Calculated properties

[HISS] regular C-O bond near the SiO₂/4H-SiC(11̄00) interface, 0.4 Å into the amorphous SiO2 from interface 1, total charge 0, reaction: C-O + H2O → C-OH + H-O (remark: one path at one site in one model; may include a change elsewhere in the stack; the reactants have a lower arrangement; not checked against measurements): ΔE_IS vs. neutral site + H₂O(g) = 0.56 eV
[HISS] H atom in an interstitial position near the boundary between orthorhombic Hf₀.₅Zr₀.₅O₂(100) and amorphous SiO₂, 1.8 Å into the amorphous SiO2 from interface 1, bonded to 1 O at charge +1, bonded to 1 Si at charge -1, Fermi level at the VBM of orthorhombic Hf0.5Zr0.5O2, against H2 molecules (remark: one site in one model; not checked against measurements): formation energy of the defect with charge q = +1 = -4.04 eV, formation energy of the defect with charge q = -1 = 4.67 eV
[optB88-vdW//rev-vdW-DF2] the reaction Si2Cl6* → SiCl2SiCl3* + Cl* on Si-terminated Mo3Si(110) precovered with 8.9 Si per nm², 1.35 nm² cell (remark: the same calculation in rev-vdW-DF2 missed its lab check on clean surfaces' barriers; the saddle is mainly another motion than the bond's breaking; it binds differently on the clean surface; the clean surface's value is doubtful): transition-state destabilisation relative to the clean surface, both energies referenced to the gas (positive = less stable) = 0.45 eV
[PBEsol on HSE06 geometries] ordered Hf₀.₅Zr₀.₅O₂ [Pc], substitutional C on the O site paired with substitutional F on the O site, polar orthorhombic, alternating Hf and Zr (001) layers, 0 charge state, spin 1/2, occupying the O site coordinated by 1 Hf and 2 Zr (average distance 2.11 Å) and the O site coordinated by 2 Hf and 2 Zr (average distance 2.19 Å), near-C1 point symmetry (remark: this charge is never the stable one): sum of C atomic spin populations = 0.61 electrons, sum of F atomic spin populations = 0.00 electrons, sum of Hf atomic spin populations = 0.05 electrons, sum of O atomic spin populations = 0.24 electrons, sum of Zr atomic spin populations = 0.09 electrons
[PBEsol on rescaled r²SCAN geometries] Re [P6₃/mmc], unsupported 2.9-nm-thick nanosheet with (0001) faces, made, 13-layer slab (remark: a lower magnetic state may have been missed): electronic density of states at the Fermi energy, N(E_F) = 0.748 states/(eV atom)
[r²SCAN on r²SCAN+rVV10 geometries] α-cristobalite SiO₂(101) with 4.9 Q³ silanols/nm², adsorbed product of the step O-Zr(NEtMe)3* + O3 → O-Zr(NEtMe)2(NMeCHMe-OOOH)* (earlier: Zr(NEtMe)4 binds at O-H and loses NEtMe as HNEtMe), coverage = 0.61/nm2 (remark: the product may have lower forms): vacuum level with the adsorbate relative to that of the adsorbate-free surface = -0.37 eV
[HSE06] O vacancy near the interface of m-ZrO₂(001) on a-SiO₂, distance from interface 2 into m-ZrO₂: 5.9 Å, site bonded to 3 zirconium atoms (remark: one site in one model; this method missed its lab check): effective correlation energy U for defect charge q = +1 = 0.39 eV, effective correlation energy U for defect charge q = 0 = 0.89 eV, effective correlation energy U for defect charge q = -1 = 0.15 eV
[HSE06] monoclinic HfO2 [P21/c], In on Hf's site next to Si on Hf's site, charge 0, spin 1/2, about C1 symmetry, nucleus: O with 1 O at 2.10 Å and 3 Hf at 2.10 to 2.16 Å, 2.1 Å from the atom with the most spin (remark: a lower, rearranged state exists): isotropic ¹⁷O HFCC = -78.0 MHz, electron–nuclear dipolar coupling constant T for ¹⁷O (A∥ = A_iso + 2T) = -75.8 MHz, e²qQ/h for ¹⁷O = -6.11 MHz, η = 0.21, site spin magnetisation (Voronoi-cell integration) = 0.457 electrons, s-orbital spin population in the atom's PAW sphere = 0.013 electrons
[DD-r²SCAN] bixbyite In₂O₃, N in an interstitial position, N↑ − N↓ equivalent to 1 μB at q = +4 and 0 μB at q = +3, higher-lying local minimum at q = +3 (remark: the same atoms are lower as another defect; such values missed their lab check): classical (Franck-Condon) emission energy for radiative electron capture at charge +4 = 0.74 eV
[r²SCAN+rVV10] Li+In co-substituted rocksalt ZnO (cation-site fractions: 16.7% Li, 16.7% In), unstressed, disorder represented by a single Zn₃₂Li₈In₈O₄₈ quasirandom cell (remark: not checked against measurements): a = 4.303 Å
[HSE06 ΔSCF] amorphous Al₂O₃ on an amorphous In₃GaZn₂O₈ substrate, Zn atom (bonded to 4 O at 1.87 to 2.01 Å; 2.2 Å from the defect's centre; 2.6 Å into the amorphous In3GaZn2O8 from the interface) at an O vacancy (charge +2; 1.1 Å into the amorphous In3GaZn2O8 from the interface) in a stack (remark: atoms' shifts narrowly missed their lab check; one small model of the interface; includes a wider rearrangement of the stack): ΔBE (Zn 2p, same atom, with defect minus without) = 0.55 eV
[optB88-vdW//rev-vdW-DF2] the reaction Al(hfac)I* → AlI* + hfac* on Al/Cu-terminated θ-CuAl2(101), hfac: hexafluoroacetylacetonate (remark: this method puts whole depositions too far uphill; the surface itself rearranges): reaction energy relative to isolated adsorbed species, without coadsorbate interactions = 0.90 eV
[LAK on r²SCAN geometries] amorphous GaZnO_x (Ga/Zn = 5/1), O atom (bonded to 3 Ga; 3.01 Å from the defect) at interstitial H (charge +1; as a hydroxyl; nearest metals Ga at 2.4 Å, Ga at 2.4 Å, Ga at 2.4 Å, Ga at 2.5 Å and Ga at 2.9 Å) (remark: such values missed their lab check; a learned potential made the glass): ¹⁷O C_Q = 5.22 MHz
[vdW-DF2] NH₂/Cu(110), clean surface, coverage 0.93 × 10¹⁴ cm⁻², molecular state (remark: the same calculation in r2SCAN+rVV10 missed its lab check): ΔE_ads (negative means binding) = -2.61 eV
[r2SCAN] underdense amorphous InGaZnO₄ of density 5.53 g/cm³, O atom (neighbours Ga at 1.82 Å (which has 4 O), Ga at 1.82 Å (3 O), In at 2.16 Å (6 O); 3.1 Å from the defect) at an O vacancy with one H 2.3 Å away (charge 0; as H on metal; the missing O was bonded to 1 Ga and 2 Zn; the metals nearest to the vacant site are Ga at 1.6 Å, Zn at 2.0 Å, Zn at 2.7 Å, Ga at 3.0 Å and Ga at 3.7 Å) (remark: a learned potential made the glass; the structure isn't a minimum in HSE06; it may ionize in a larger cell; this form is never the stable one in HSE06): s-orbital spin population in the atom's PAW sphere = 0.006 electrons, p-electron spin moment of the atom within its PAW sphere = 0.035 electrons
[HISS] silicon dangling bond backed by two Si and one Ge near the interface of SiO₂ on Si₀.₅Ge₀.₅(001) biaxially strained to Si, 0.8 Å into the Si0.5Ge0.5 from interface 2, total charge 0, reaction: Si• + NH3 → Si-NH2 + H (remark: one path at one site in one model; the bonds that change differ from those named; the released atom ends up bonded, not free; not checked against measurements): E_a,fwd = 1.84 eV, energy of the transition state relative to the final state = 1.09 eV, reaction energy ΔE_r (E_FS − E_IS) = 0.75 eV